crystal  theory  remark  Δ_rH(298 K) [eV]
RuO4 (g) + 4 CH3CH(CH3)OH (g) = Ru (s) + 4 CH3C(CH3)O (g) + 4 H2O (g)  ωB97M(2) with measured sublimation enthalpies  the same calculation in ωB97M-V missed its lab check  -4.87
reaction Mo((CH3)3CN)2(N(CH3)2)2(g) + 6 HCHO(g) → Mo(s) + 4 C2H2(g) + 4 HCN(g) + 6 CO(g) + 15 H2(g)  ωB97M(2) with measured sublimation enthalpies  the same calculation in ωB97M-V missed its lab check  16.68